DFT results

## CuGaHf(10-13) in P6<sub>3</sub>mc
r²SCAN results
surface energy per unit area: 2.07 J/m²

## Na<sub>4</sub>P<sub>4</sub>SiSr<sub>2</sub>(20-1) in Cc
r²SCAN results
surface energy per unit area: 0.58 J/m²